DFT results

According to r2SCAN, a (101)-oriented tetragonal intermetallic V$_{4}$MnFe$_{3}$ surface (P4/mmm) has a WF of 3.6 eV.

At the r2SCAN level, a (110)-oriented monoclinic intermetallic PtHg surface (C2/m) shows a WF of 4.6 eV.

According to r2SCAN, the (10$\bar{1}$0) surface plane of hexagonal tungsten beryllium carbide (W$_{2}$Be$_{2}$C$_{3}$) (P6$_{3}$/mmc) has a WF of 3.9 eV.

At the r2SCAN level, a (102)-oriented orthorhombic intermetallic WIr surface (Pnma) shows a WF of 4.8 eV.